DFT results

DFT-r2SCAN gives a neutral vacant Cs site (Va_Cs) in vacancy-ordered double perovskite cesium hexabromotellurate (Fm-3m, #225) (36-atom cell) (remark: doubtful: the cell's symmetry or starting geometry may have kept it from a lower structure) a largest spin moment on one atom of 0.035 μB.

DFT-PBEsol predicts that the (11-20) surface of SrCoAsO6 (P312) (4.9 Å film) has a largest spin moment on one atom of 1.092 μB.

DFT (LDA) predicts that the (101) surface of BaSr2Fe2O6 (I4/mmm) (3.8 Å film) (remark: not the ground state) has a largest spin moment on one atom of 3.793 μB.

r2SCAN+rVV10 predicts that Ag2MnGeS4 (I-4) has a largest spin moment on one atom of 4.279 μB.

rev-vdW-DF2+U gives Pb15ErS16 (Im-3m, #229) (remark: doubtful) a largest spin moment on one atom of 2.767 μB.

DFT-r2SCAN predicts that NiScF5 (C2/c, #15) (remark: not the ground state) has a largest spin moment on one atom of 1.764 μB.

BEEF-vdW gives Al4Co2Ru3Ta (Amm2, #38) (remark: doubtful) a largest spin moment on one atom of 0.219 μB.

DFT-r2SCAN predicts that Co3C2Se2O10 (C2/m, #12) has a largest spin moment on one atom of 2.649 μB.

r2SCAN+rVV10 predicts that VNi2PO7 (Cm, #8) has a largest spin moment on one atom of 1.682 μB.

DFT-PBEsol predicts that the (0001) surface of NpCl3 (neptunium(III) chloride) (P63/m, #176) (10.5 Å film) has a largest spin moment on one atom of 3.749 μB.

DFT-r2SCAN predicts that PdGdKO3 (100) (C2/m, #12) (18.8 Å film) has a largest spin moment on one atom of 6.748 μB.

HSE12s gives Cu3Ag2F8 (110) (C2/m, #12) (15.3 Å film) a largest spin moment on one atom of 0.881 μB.

HSE12s gives TiLiRb2Cl6 (10-10) (P-3m1, #164) (6.0 Å film) a largest spin moment on one atom of 0.875 μB.

DFT-HSE06 predicts that a (110) film of LaPtAs (about 7 Å thick (on the ordered crystal's own axes), with Gd for the outermost La) has a largest spin moment on one atom of 7.088 μB.

DFT-HSE06 predicts that CrLi2NaO4 (100) (I-42m, #121) (12.5 Å film) has a largest spin moment on one atom of 0.868 μB.

DFT-HSE06 gives CoAg2Ba2O2Se2 (100) (I4/mmm, #139) (4.0 Å film) a largest spin moment on one atom of 2.589 μB.